Calculated properties

crystal & system & functional & remark & result \\
\hline
low-density a-InGaZnO4 model with ρ = 5.24 g·cm⁻³ & In atom (bonded to 5 O; 2.91 Å from the defect) at an O vacancy holding two H (charge 0; as two H on metals; the missing O was bonded to 2 In and 1 Ga; nearest metals Ga at 1.8 Å, In at 2.3 Å, In at 2.4 Å, Ga at 3.2 Å and Ga at 3.4 Å) & LAK on r2SCAN geometries & such values missed their lab check, which had only other elements; a learned potential made the glass & ¹¹⁵In nuclear quadrupole coupling constant (C_Q) 148 MHz \\
In2O3 in the amorphous phase & In atom (bonded to 4 O; 3.71 Å from the defect) at interstitial H (charge -1; as H on metal; nearest metals In at 1.8 Å, In at 2.0 Å, In at 3.1 Å, In at 3.4 Å and In at 3.4 Å) & DFT (r2SCAN) & such values missed their lab check, which had only other elements; a learned potential made the glass; usually not the lowest form at this charge; includes a lasting rearrangement of the glass & ¹¹⁵In nuclear quadrupole coupling constant (C_Q) 125 MHz; electric-field-gradient (EFG) asymmetry η 0.31 \\